Simulation summary

Crystal & Case & Method & Remark & Result \\
\hline
the gas-phase reaction MoH2Cp2 + Si(OH)(NH2)3 → MoH2(OSi(NH2)3)Cp + CpH & second reactant: a molecular model of a silanol on nitride; surface modeled: silicon nitride & PBE0-D3(BJ)//ωB97X-D3(BJ) & not checked against measurements & reaction enthalpy ΔH_r (298 K) 138.8 kJ mol⁻¹ \\
gas-phase reaction WF5 → WF4 + F & - & RPBE//PBE0-D3(BJ) & - & heat of reaction, ΔH, at 298 K 447.9 kJ mol⁻¹ \\
gas-phase reaction ZnMe(StBu) → ZnMe(SH) + Me2C=CH2 & - & r²SCAN-D4//PBE0-D3(BJ) & not checked against measurements & ΔrH(298 K) 64.3 kJ mol⁻¹ \\
gas-phase reaction CH3F → CHF + H2 & - & ωB97M(2)//PBE0-D3(BJ) & not checked against measurements & heat of reaction, ΔH, at 298 K 388.0 kJ mol⁻¹ \\